BaCO<sub>3</sub> (barium carbonate) in R3m, uniaxial strain ∥ [0001]: +4.5%, transverse dimensions constant; PBE+D3(BJ); electron effective mass 0.83 m₀